Simulation summary

Compound, Case, Functional, Remark, Result
pristine copper (111) substrate, "Si atom (bonded to 4 H, and to 2 Cu of the surface) of intact adsorbed SiH4, at a coverage of 1.14/nm²", PBEsol ΔSCF on r2SCAN+rVV10 geometries, not checked against measurements, "silicon 2p3/2 core-electron binding energy shift (ΔCEBE) from Si bonded to 4 H in gaseous SiH4, after addition of the work function of the surface without adsorbate -2.06 eV"
oxidative attack of HO2⁻ on the Si–Si bond of the SiH2(OH)–Si(SiH3)3 cluster model of Si in water, "3 additional explicit water molecules, 1 M etchant, stepwise oxidation", LC-ωPBE-D3(BJ)/SMD//B3LYP-D4, this method missed its lab check, "ΔG of the reactant complex vs. separated reactants (25 °C) -15.3 kJ/mol; ΔG‡(TS1) vs. separated reactants (Si–O formation, 25 °C) 24.7 kJ/mol; Gibbs free energy of the intermediate (adduct) relative to the separated reactants at 25 °C -2.4 kJ/mol; Gibbs free energy of TS2 (Si–O bond formation, Si–Si and O–O bond cleavage) relative to the separated reactants at 25 °C 35.2 kJ/mol; G_rel of the product complex (25 °C, reference: infinitely separated reactants) -501.2 kJ/mol"
unsupported (112) nanosheet comprising 8 cationic layers of t-ZrO2 (P42/nmc), "both surfaces with 1 × (2 Cl in place of one O) per 37 Å² cell each, indexed to a 3.6 Å × 3.6 Å × 5.2 Å cell", r2SCAN on r2SCAN+rVV10 geometries, not checked against measurements; it may have no barrier to the lower form; only metastable, "surface energy γ (mean of both faces, relative to the crystal and free HCl and H2O at 0 K) 0.53 J m⁻²; energy measured from bulk monoclinic (P21/c) and reservoirs of free HCl and H2O at 0 K 232.5 meV per cation; ΔE per O → 2 Cl exchange vs. the bare slab (HCl in, H2O out, negative if favorable) -2.730 eV; absolute value of the vacuum-level discontinuity across the film 0.00 eV"
amorphous oxide of In and Zn in the atomic ratio 1:1, "H atom (neighbours Zn at 1.66 Å (which has 4 O), In at 2.22 Å (5 O); nearest O at 2.16 and 2.45 Å) with the most spin in its sphere at interstitial H (charge 0; as H on metal; nearest metals Zn at 1.7 Å, In at 2.2 Å, Zn at 2.3 Å, In at 2.6 Å and Zn at 2.9 Å)", LAK on r2SCAN geometries, a learned potential made the glass; the structure isn't a minimum in HSE06; this form is never the stable one in HSE06, atomic s spin population ρs in the PAW sphere 0.170 electrons
gas-phase reaction CH3CH2SH + SiH(NH2)3 → H2 + Si(NH2)3(SCH2CH3), second reactant: a molecular model of a hydride on nitride; surface modeled: silicon nitride, ωB97M-V//ωB97X-D3(BJ), not checked against measurements, "ΔH‡ (298 K, singlet path, vs. separated reactants) 154.2 kJ/mol"
otherwise hydrogen-covered silicon (110) face, "band of the bend of GeH bonded to two Ge (one mode per cell) at the reacting site after the step GeH3* → GeH* + H2(g) (at two bonded surface atoms (Ge-GeH3 and Ge-H)), A_cell = 1.3 nm²", r2SCAN+rVV10, "not checked against measurements; this method's intensities are noisy on Si and Ge, and weak ones by twofold or more; the product may have lower forms", infrared intensity per cell for polarization perpendicular to the surface 4.3 km/mol
reaction Ru(dmbd)* + O* → Ru* + CH3C(CH2)C(CH2)(CH3)O* on Ru(0001), "dmbd: 2,3-dimethylbutadiene", rev-vdW-DF2, this method puts whole depositions too far uphill, "surface reaction energy ΔE, each adsorbate in its own cell 1.17 eV"
HCl-induced splitting of YF2(H2O)-OY(OH)2(H2O) (Y2O3 model cluster) at its Y–O bond under aqueous conditions, "reactants plus 3 explicit H2O, preformed etchant complex conc. 1 M, incoming group attaches to the metal first", ωB97M-V/C-PCM//B3LYP-D4, "this method missed its lab check; rough, as its top isn't a saddle; the metal has fewer neighbors than in many solids, so may react far more easily than its film; the metal may hold too few waters; ωB97M-V's barriers on metals are below measured ones; forms with a further bridge, which can be much lower, were left out", "Δ‡G at 25 °C (greatest increase from the reactants or any preceding local minimum) 71.8 kJ/mol; log10 k (Eyring, per bond, k in s⁻¹, 25 °C, 1 M preassociated etchant) 0.2"
C2H5 on Co/Si-terminated CoSi(100) with 15.4 preadsorbed Si atoms per nm², lateral cell area: 1.17 nm², rev-vdW-DF2, "the surface itself rearranges; the layer rearranges into a higher form than its reference, and a lower one may exist", "d(C_ads–Si_surf), shortest 1.90 Å; C-H bond length of the adsorbed species 1.10 Å; adsorbate C–C bond length 1.53 Å"
gas-phase reaction Ba(OEt)2 → Ba(OH)(OEt) + C2H4, -, CCSD(T)//PBE0-D3(BJ), not checked against measurements, one-step enthalpy of the transition state relative to the reactants at 298 K 249.0 kJ/mol
the reaction MoOCl4* → MoOCl3* + Cl* on Mo(110) precovered with 14.3 Zn per nm², 1.12 nm² cell, optB88-vdW//rev-vdW-DF2, the same calculation in rev-vdW-DF2 missed its lab check on clean surfaces' barriers; DFT didn't follow the whole path, reaction barrier measured from the adsorbed reactant 0.43 eV; energy of the activated complex relative to the reactant in the gas phase -2.19 eV
a-InGaZnO4 obtained at a quenching rate of 270 K ps⁻¹, "Zn atom (neighbours O at 1.97, 1.99, 2.08, 2.11 and 2.27 Å; H at 1.83 Å; nearest metal Zn at 3.12 Å; 1.83 Å from the defect) at interstitial H (charge 0; as H on metal; nearest metals Zn at 1.8 Å, Ga at 2.0 Å, Zn at 2.7 Å, In at 3.1 Å and Ga at 3.1 Å)", r2SCAN meta-GGA, a learned potential made the glass; the structure isn't a minimum in HSE06; the isotropic part lacks core polarization; this form is never the stable one in HSE06, contact hyperfine coupling to the Zn-67 nucleus -49.7 MHz; ⁶⁷Zn hyperfine coupling Axx (smallest-magnitude principal value) -36.5 MHz; principal ⁶⁷Zn hyperfine coupling constant of intermediate magnitude -49.0 MHz; ⁶⁷Zn hyperfine coupling Azz (largest-magnitude principal value) -63.5 MHz
the aqueous cleavage of the Si-N bond of Si(OH)3-N(SiH3)2 (a cluster model of silicon nitride) by H3PO4 with H3O⁺, "3 further explicit waters, etchant at 1 mol/L, its parts already together, associative path", LC-ωPBE-D3(BJ)/SMD//B3LYP-D4, this method missed its lab check; the change with temperature is unreliable; ωB97M-V's Si-N barriers are far below those from measured etch rates, "log10 k (Eyring, per bond, k in s⁻¹, 80 °C, 1 M preassociated etchant) 3.4; log10 k (Eyring, per bond, k in s⁻¹, 160 °C, 1 M preassociated etchant) 3.3"
"AlN(10-10) with Al-NH2 and N-H surface groups, one on each top Al and N atom", "reaction N-H* + ZnEt2 → N-ZnEt* + C2H6 (first ligand exchange), lateral cell area of 0.93 nm²", rev-vdW-DF2//r2SCAN+rVV10, not checked against measurements, "binding energy before reaction (negative if bound) -0.50 eV; reaction energy from separated reactants to separated products -1.25 eV; best-site reaction energy including product desorption, from separated reactants to separated products (best of the sites found) -1.34 eV; ΔE_rxn from the separated reactants to the adsorbed products, prior to desorption -1.48 eV; desorption energy of the volatile product 0.23 eV"
isolated neutral Nb–Ba atom pair, "lowest-energy electronic solution found, interaction potential in units of the bare nucleus–nucleus Coulomb energy", scalar-relativistic r2SCAN, not checked against measurements, screening function of the repulsive pair potential at 2.4 Å -7.91e-05; screening function of the repulsive pair potential at 2.6 Å -0.000123
"Cu/Rh(111) (single adatom, 3% biaxial tensile strain)", -, transition-state theory on r2SCAN+rVV10 with PBEsol's prefactor, not checked against measurements; the slab's magnetism may be an artefact, "rate constant k_hop(25 °C) per path, easiest direction 1.7e+10 s⁻¹; rate constant k_hop(100 °C) per path, easiest direction 4.3e+10 s⁻¹"